Simulation summary

Within optB88-vdW//r2SCAN+rVV10, the reaction HfCl4 → HfCl3* + Cl* at a full inhibitor layer of acetylacetone (enol) (bound by Hacac → C5H7O2* + ½ H2; 2.7 per nm²), less one molecule per cell, on bare Cu(111) (1.48 nm² cell) (remark: not checked against measurements; its electronic state is in doubt) is found to have an activation barrier (from the adsorbed state) of 1.00 eV.

Within HSE06 on r2SCAN+rVV10 geometries, rock salt ZnO with Mg on 75% of the cation sites (stress-free, one quasi-random Mg36Zn12O48 cell) (remark: not checked against measurements) is found to have a highest filled level relative to the wurtzite phase's (aligned at the anions) of 0.65 eV and a lowest empty level relative to the wurtzite phase's (aligned at the anions) of 1.17 eV.

An O atom (neighbours Ga at 1.86 Å (which has 3 O), Zn at 1.89 Å (4 O), In at 2.12 Å (5 O); 2.38 Å from the defect) at an O vacancy holding one H (charge -1; as H on metal; the missing O was bonded to 2 In and 1 Ga; nearest metals In at 2.0 Å, In at 2.3 Å, Ga at 2.4 Å, Ga at 3.0 Å and Zn at 3.5 Å) in a-In–Ga–Zn–O with cation ratio In:Ga:Zn = 3:1:2 was studied in HSE06 on r2SCAN geometries (remark: such values missed their lab check; a learned potential made the glass; metals trap two of the electrons, and in HSE06 such forms are almost never as stable as charge +1), where its quadrupole coupling C_Q of ¹⁷O equals 4.37 MHz and its field-gradient asymmetry η equals 0.21.

adsorbed cyclo-C(CHCH)CCCHCH on the (10-15) surface of ruthenium was studied in RPBE//rev-vdW-DF2 (remark: the same calculation in rev-vdW-DF2 missed its lab check), where its formation energy (against CH4(g) and H2(g)) equals 9.00 eV.

Within r2SCAN+rVV10, wurtzite AlN with Mg on 16.7% of the cation sites and Zr on 16.7% of the cation sites ((0001) film at +3% biaxial strain, one quasi-random Al32Mg8Zr8N48 cell) (remark: this method missed its lab check) is found to have an optical permittivity perpendicular to c of 4.99 and an optical permittivity along c of 5.24.

Within HISS, oxygen interstitial (O_i) in a-InGaZnO4 quenched at a rate of 270 K/ps (at a site where it rests at charge 0 as a peroxide ion, with O bonded to Ga at 1.98 Å, Ga at 2.12 Å, and O bonded to In at 2.09 Å, In at 2.22 Å) (remark: a learned potential made the glass; not checked against measurements, and a related check on crystals missed; a single hole may be bound too weakly; one site in one model; a lower form of another sort isn't counted) is found to have a transition level below conduction band (0/-1) of 1.07 eV, a transition level below conduction band (-1/-2) of 2.25 eV, a transition level above valence band (0/-1) of 2.12 eV and a transition level above valence band (-1/-2) of 0.94 eV.

the hydroxyl-covered (0001) face of alpha-Al2O3 bearing 15.3 bridged OH groups per square nanometre was studied in r2SCAN ΔSCF on r2SCAN+rVV10 geometries (remark: its calibration, in a metal, may not carry over), where its core-level Al 2p3/2 binding energy (interior line, about 4 Å deep, from the vacuum level, calibrated to one measured line) equals 77.52 eV.

Within LAK on r2SCAN geometries, an O atom (bonded to 3 Ga; 3.91 Å from the defect) at an O vacancy holding two H (charge 0; as two H on metals; the missing O was bonded to 3 Ga; nearest metals Ga at 1.6 Å, Ga at 2.2 Å, Ga at 3.1 Å, Zn at 3.2 Å and Ga at 3.3 Å) in amorphous gallium zinc oxide with an atomic Ga:Zn ratio of 2:1 (remark: such values missed their lab check; a learned potential made the glass) is found to have a quadrupole coupling C_Q of ¹⁷O of 5.41 MHz.

GB diffusion of Te in the Σ5 (310)[001] symmetric tilt GB of fcc Ag was studied in r²SCAN (remark: this method missed its lab check), where its activation energy including any defect formation (along [001]) equals 0.81 eV, its activation energy including any defect formation (along [1-30]) equals 0.93 eV, its activation energy in the easiest direction minus the bulk's equals -0.38 eV and its activation energy in the easiest direction minus the bulk's, plus the segregation energy equals -1.03 eV.

A free-standing 1.78 nm thick (110) film of Mo (space group Im-3m) (8 atomic layers) was studied in RPBE on rescaled r2SCAN geometries, where its density of states at the Fermi level equals 0.740 states/(eV atom).

CCN adsorbed on Al-terminated θ-CuAl2(001) was studied in optB88-vdW//rev-vdW-DF2 (remark: the same calculation in rev-vdW-DF2 missed its lab check), where its formation energy (against CH4(g), NH3(g) and H2(g)) equals 2.89 eV.

Within one-shot HSE06 on r2SCAN+rVV10 orbitals and geometries, a free-standing (001) film of 8 cation layers cut from polar orthorhombic (Pca21) ZrO2 (polar axis c, with 1 × (OH⁻ added on the positive face and H⁺ added on the negative face) per 27 Å² cell) (remark: not checked against measurements; rough, as the bare film leaves this phase) is found to have an energy change from the bare film (per pair of charges put on the faces, taking up H2O, negative if favorable) of -0.506 eV.

Within DLPNO-CCSD(T)/CBS//B3LYP-D4 plus ωB97M-V/SMD solvation, the aqueous-phase reaction of two molecules of HF with the Si model cluster SiH2(SiH3)-SiH3 that breaks the Si–Si bond (direct reaction with 1 M pre-associated etchant without forming an adduct, 3 extra explicit solvent waters) (remark: this method missed its lab check) is found to have a Gibbs energy barrier at 25 °C (largest rise from the reactants or any minimum reached first) of 136.9 kJ/mol and a log10 of the Eyring rate per bond in s⁻¹ (25 °C, 1 mol/L of preassociated etchant) of -11.2.

Within rev-vdW-DF2 on r2SCAN+rVV10 geometries, the reaction Si-N + H2S → Si-SH + H-N of one molecule with one Si-N bond in amorphous SiN:H containing 20 at.% hydrogen (modeled as Si44N62H26) (at one 1.79 Å bond picked for a low transition state, with the attacked Si bonded to 1 H and 3 N, and the leaving N to 1 H and 2 Si at angles of 119° and 126° to the bond) (remark: barely checked against measurements; the glass is a bond-switching model; probably about 0.2 eV too low, to judge by coupled cluster on molecules) is found to have an activation barrier (from the molecule's lowest state beside the bond) of 0.45 eV.

A surface Ta atom (bonded to 4 N, and to N of the adsorbate; 0.6 Å below the adsorbate-free surface's top heavy atom) beside reacted trisilylamine (split into SiH2 (on N and Ta), 3 × H (on Ta) and H4NSi2 (on N and Ta)) on bare, distorted (100) surface of cubic TaN (adsorption density 0.65 nm⁻²) was studied in r2SCAN ΔSCF on r2SCAN+rVV10 geometries (remark: its lab check passed, but had no case like this; the thin slab distorts; the surface is metastable, as it has a lower form; the slab is probably too thin, so it may be 0.4 eV off; its calibration, in a metal, may not carry over; other products may be lower), where its core-level Ta 4f7/2 binding energy (from the Fermi level, calibrated to one measured line) equals 23.62 eV.

Within transition-state theory on r2SCAN+rVV10, bis(tert-butylimido)bis(dimethylamido)molybdenum adsorbed on amorphous TiO2 with 4.1 OH per nm² (1.46 nm² cell, gas at 10 Pa) (remark: not checked against measurements; one patch of a glass that a learned potential made) is found to have a log10 of the equilibrium fractional coverage by the intact molecule, ignoring reactions (250 °C) of -4.1.

H_ad–Hf_W complex, free-standing 2H-phase WSe2 single layer was studied in r2SCAN+rVV10 (remark: the same atoms are lower as another defect; a lower bound, as the guest's own compounds aren't counted; not checked against measurements), where its formation energy when neutral (W-rich, with Hf from hcp Hf and H from H2 gas) equals -0.50 eV and its formation energy when neutral (Se-rich, with Hf from hcp Hf and H from H2 gas) equals -2.12 eV.

Within G0W0 from r2SCAN + r2SCAN relaxation energies, a Si-on-O substitution in monoclinic HfO2 (space group P21/c, no. 14) (Wyckoff 4e, neighbour shell 3 × Hf + 1 × O, d_avg = 2.19 Å) (remark: an unsure finite-size correction; the host's gap may be too narrow; not converged with the cell's size; not checked against measurements) is found to have a transition level above valence band (+6/+4) of 2.67 eV and a transition level above valence band (+4/+2) of 3.48 eV.

The reaction N-H* + Ru(EtCp)(dmpd) → N-Ru(EtCp)* + Hdmpd (Ru(EtCp)(dmpd) = (2,4-dimethylpentadienyl)(ethylcyclopentadienyl)ruthenium) on AlN(0001) with 3/4 ML NH2 and 1/4 ML NH3 on the top-layer Al atoms (surface cell area 1.00 nm², p = 10 Pa) was studied in transition-state theory on rev-vdW-DF2//r2SCAN+rVV10 (remark: this method missed its lab check on sticking probabilities; a higher saddle may lie on the way; crowded by its periodic images; the polar slab has an unscreened field), where its log10 of the net rate per site in s⁻¹, ignoring competing reactions (150 °C) equals -25.4, its log10 of the net rate per site in s⁻¹, ignoring competing reactions (250 °C) equals -20.7, its log10 of the net rate per site in s⁻¹, ignoring competing reactions (350 °C) equals -17.6 and its log10 of the net rate per site in s⁻¹, ignoring competing reactions (450 °C) equals -15.3.

Within a collision-limit estimate on CCSD(T)//PBE0-D3(BJ), the gas-phase reaction Si(NH2)3(NMe2) → Si(NH2)2(NMe2) + NH2 (remark: not checked against measurements) is found to have a log10 of an upper bound on the high-pressure rate constant in s⁻¹ (200 °C) of -32.2, a log10 of an upper bound on the high-pressure rate constant in s⁻¹ (300 °C) of -23.2 and a log10 of an upper bound on the high-pressure rate constant in s⁻¹ (400 °C) of -16.9.

Cl substituting for Cu at the coincidence interface of Al-terminated θ-CuAl2(001) with O-terminated α-quartz SiO2(0001) (Γ = 1/1.08 atoms/nm², 3:5 interface supercell, twisted by 15°, SiO2 lattice strained 3.5% and -0.4%) was studied in RPBE (remark: not checked against measurements; an idealized interface, with no sites tried inside the SiO2; the partner has distorted; a lower structure may exist; the solute relaxes over 1 Å off that site), where its segregation energy from a substitutional site in bulk CuAl2 (negative if bound) (most stable site) equals -2.95 eV.

A neutral C atom on Si's site in clean Sb-terminated Si(001)-(2×1) (cell cross-section 2.36 nm² parallel to the surface) was studied in RPBE//r2SCAN+rVV10 (remark: r2SCAN+rVV10 missed its lab check; includes a rearrangement of the surface), where its segregation energy from the ninth atomic layer to the second atomic layer (negative if favourable) equals -0.05 eV.

Within CCSD(T)//PBE0-D3(BJ), the gas-phase reaction ZnMeBr → ZnMe + Br is found to have a bond dissociation enthalpy at 298 K of 409.6 kJ/mol.

Within r2SCAN+rVV10, a substrate-free Hf0.5Zr0.5O2 film 8 cation layers thick, cut parallel to the (001) plane of the monoclinic P21/c crystal (plane-by-plane Hf/Zr ordering, uncovered surfaces) (remark: not checked against measurements) is found to have a spacing between cation layers 1 and 2 (counted from the face with the higher vacuum level) of 2.641 Å, a spacing between cation layers 2 and 3 (counted from the face with the higher vacuum level) of 2.628 Å, a spacing between cation layers 3 and 4 (counted from the face with the higher vacuum level) of 2.618 Å, a spacing between cation layers 4 and 5 (counted from the face with the higher vacuum level) of 2.615 Å, a spacing between cation layers 5 and 6 (counted from the face with the higher vacuum level) of 2.620 Å and a spacing between cation layers 6 and 7 (counted from the face with the higher vacuum level) of 2.631 Å.